Hf3NbN4 in Pm-3m
functional: LAK
remark: doubtful: it includes the strain energy of another functional's geometry
formation energy referenced to the Fm$\bar{3}$m phases of HfN and NbN: -18.11 meV/atom